First-principles data

| compound | symmetry | system | method | strain energy E_s [meV atom⁻¹] | shear stress σ_s [GPa] |
|---|---|---|---|---|---|
| rutile SnO2 | P42/mnm | +1.5% shear strain between [100] and [001] | DFT (PBE) | 0.755 | 1.271 |